Compound & Symmetry & Functional & Remark & Energy of mixing ΔE$_{mix}$ (reference states: LaRuIrAs$_{2}$ and LaRuIrP$_{2}$, both in space group I$\bar{4}$m2) [meV atom⁻¹] \\
\hline
monoclinic As$_{3}$Ir$_{2}$La$_{2}$PRu$_{2}$ & C2 & rVV10+SOC & doubtful: the cell and its end members may not have kept one structure & -2.214 \\
orthorhombic AsIrLaPRu & C222$_{1}$ & rVV10+SOC & doubtful: the cell and its end members may not have kept one structure & -3.248 \\